DFT results

Calculations on Ba3CoN2O in P4/mmm, #123 with SevenNet-0 (machine-learned potential) yield a lowest optical-branch frequency at the BZ center (negative for an imaginary mode) of -92.59 1/cm.

With MACE-MPA-0 (machine-learned potential), we obtain for Ti4B2PSe in P-6m2 a lowest optical-branch frequency at the BZ center (negative for an imaginary mode) of 119.7 1/cm.